AgCuSeO4 (space group I-4) (on the lattice of AgCuSO4) was studied in rVV10, where its density of states within about 0.2 eV of the Fermi level equals 0.256 states/eV per atom. Within DFT (r2SCAN), MoNi9As2 (space group P4/mmm, tetragonal) ((110) in-plane biaxial strain of +1.2%) is found to have a lattice constant a of 3.559 Å, a lattice constant c of 10.95 Å, a density of 9.268 g/cm³, a mean distance to the nearest neighbour of 2.488 Å, a shortest distance from Ni to its first shell of neighbours of 2.488 Å and a longest distance from Ni to its first shell of neighbours of 2.615 Å. Within WC, Ti2MoNi (space group Fm-3m, cubic) (remark: doubtful: it includes the strain energy of another functional's geometry) is found to have a formation energy of -0.29 eV per atom. Sr2ZnAsSb (space group Cmc2_1, orthorhombic) was studied in hybrid DFT (HSE06), where its calculated band gap equals 0.78 eV. Within DFT (PBEsol), LaAgIn5 (space group P4/mmm, tetragonal) ((001) in-plane biaxial strain of -2.25%) is found to have a volume of 24.5 Å³ per atom. Within DFT (r2SCAN), NpSn3 (space group P4/mmm, tetragonal) ((100) biaxial strain, ε∥ = +1.5%, ε⊥ = 0) is found to have a net magnetic moment of 0.00 μB per atom. Within TASK, InSbH6 (space group Fm-3m) is found to have a density of states within about 0.2 eV of the Fermi level of 0.106 states/eV per atom. Within DFT (PBEsol), URe2 (space group P6_3/mmc, hexagonal) (under uniaxial strain of +1% in the [0001] direction) is found to have a density of states within about 0.4 eV of the Fermi level of 1.736 states/eV per atom, an energy relative to the unstrained cell of 0.940 meV/atom and a uniaxial stress, positive in tension of 1.806 GPa.